{"formula": "La6NiRh2", "sg": "P21/c", "xc": "r²SCAN", "number of 5d electrons per lanthanum atom in filled states": 2.2, "La 5d-band center vs. E_F (occupied states) [eV]": -1.66, "number of 4f electrons per lanthanum atom in filled states": 0.2, "La 4f-band center vs. E_F (occupied states) [eV]": -1.78, "number of 3d electrons per nickel atom in filled states": 8.8, "Ni 3d-band center vs. E_F (occupied states) [eV]": -2.37}
{"formula": "Y4Ir2Au", "sg": "R-3m", "xc": "r²SCAN", "second-order elastic constant C11 [GPa]": 145, "second-order elastic constant C12 [GPa]": 78.5, "second-order elastic constant C13 [GPa]": 79.8, "second-order elastic constant C33 [GPa]": 140, "second-order elastic constant C44 [GPa]": 49.2, "second-order elastic constant C14 [GPa]": 12.7}